Computed values

full-Heusler GaNbNi2 / r2SCAN / permittivity at 633 nm (ε1): 13 / permittivity at 633 nm (ε2): 19
C8H8Br2 (space group #14) / r2SCAN+rVV10 / elastic constant (C46): -0.7 GPa
HfSeTi3 (space group #62) / r2SCAN / states at the Fermi level: 0.78 per eV per atom
Pd2AuIn (space group Pmma) / r2SCAN / plasma frequency: 5.54 eV / rms Fermi velocity: 8.70 ×10⁵ m/s / resistivity times mean free path: 14.7 ×10⁻¹⁶ Ω m² / lowest plasma frequency: 4.75 eV / highest plasma frequency: 6.70 eV / resistivity times mean free path along best axis: 10.6 ×10⁻¹⁶ Ω m²